DFT results

compound, space group, system, theory, remark, result
ordered Ta0.5Nb0.5W, "F-43m, #216", -, HSE06, -, bulk modulus K 259 GPa
MnGe2, "Fmmm, #69", -, LDA, -, magnetic moment per atom 0.32 μB/atom
GdVO3, Pnma, "(100) surface, 11.2 Å film", PBEsol, not the ground state, mean nearest-neighbour (NN) spacing 2.009 Å; film thickness (nucleus to nucleus) 10.16 Å; minimum interatomic distance 1.876 Å
Ti10PtSb5, "I422, #97", "Ti_Sb^× (next to 2 Pt and 8 Ti), supercell of 32 atoms", HISS, -, DOS near E_F (about ±0.4 eV) 0.473 states/eV per atom
ordered Cd0.4Hg0.6Se0.4Te0.2S0.4, "Pm, #6", -, mBEEF, -, formation enthalpy -0.36 eV atom⁻¹
Sn2HgBi2, "P4/mbm, #127", "(100) face, 12.9 Å thin film", PBEsol, -, γ_surf 0.32 J/m^2
VW2Ge3Si3, I4mm, "(110) surface, 9.1 Å film", vdW-DF-cx, -, work function 4.43 eV
Zr4CoPd, P4/mcc, "(101) surface, 8.2 Å film", EAM (force field), -, γ_surf 1.65 J/m^2
ordered Zr0.75Ti0.25O2, "Fmm2, #42", "Y_Zr (4-fold site), 1/6 substitution", LAK, -, calculated largest gap near E_F 3.807 eV; calculated energy gap between occupied and unoccupied states 0.000 eV
Ti3Pt4Bi4, "I-42m, #121", -, HSE06, -, formation enthalpy -0.67 eV atom⁻¹
ZnV2O4, "R3m, #160", "v_O^× (site 4 of 4), 28-site supercell, all Δμ = 0 relative to the elemental phases", PBEsol, doubtful: the cell isn't fully relaxed, ΔE_f 4.95 eV
Sr2Sn3O8, "C2/m, #12", -, rigid-ion Morse (force field), without LO-TO splitting, ω_max(Γ) 737 cm-1
Sc5PtPd2, Fmmm, "neutral Pd-on-Pt antisite, 32-atom cell", TM, -, DOS near E_F (about ±0.4 eV) 1.127 states/eV per atom
Cd5HgSSe5, R3, "neutral H interstitial, 24-atom cell", r2SCANh, doubtful, net magnetic moment of the simulation cell (spin only) 0.500 μB; largest on-site spin moment 0.124 μB
CsBeCl3, "C2/m, #12", "(110) face, 20.9 Å thin film", PBEsol+D3(BJ), doubtful: it includes the strain energy of another functional's geometry, γ_surf 0.22 J/m^2
SrY4In5, "P4/mmm, #123", "(110) face, 8.0 Å thin film", HSE06, -, DOS near E_F (about ±0.2 eV) 0.665 states/eV per atom
Zr2PtNi2, "P4/mbm, #127", "(100) face, 10.3 Å thin film", LDA, -, DOS near E_F (about ±0.2 eV) 0.763 states/eV per atom
VIr4Ga3, "C2/m, #12", "Hg_Ga (next to 8 Ir and 4 V), 1/12 substitution", r2SCAN, -, DOS near E_F (about ±0.4 eV) 0.395 states/eV per atom; net magnetic moment of the simulation cell (spin only) 0.000 μB; largest on-site spin moment 0.000 μB
Sc6PtCu5, "Cmmm, #65", "(010) face, 13.6 Å thin film", PET-OMat-S (machine-learned potential), -, γ_surf 1.16 J/m^2
YMo3WCu3O12, "R-3, #148", -, r2SCAN, -, DOS near E_F (about ±0.4 eV) 0.491 states/eV per atom; enthalpy of mixing ΔH_mix from the Im-3 end members YW4Cu3O12 and YMo4Cu3O12 -10.05 meV atom⁻¹
MgLa2TiO6, "P21/c, #14", "C_O (site 3 of 3), 1/24 substitution", HSE06, -, calculated largest gap near E_F 2.023 eV; calculated energy gap between occupied and unoccupied states 2.023 eV; net magnetic moment of the simulation cell (spin only) 2 μB; largest on-site spin moment 1.085 μB
SrGaAlS4, "P4/nbm, #125", "(100) face, 11.0 Å thin film", r2SCAN, -, IP 6.67 eV
Ni5GeS2, I4/mmm, -, rVV10, -, bulk modulus K 65 GPa
IrPTe, "P21/c, #14", "(001) face, 12.1 Å thin film", N12-SX, -, calculated E_g (direct) 0.760 eV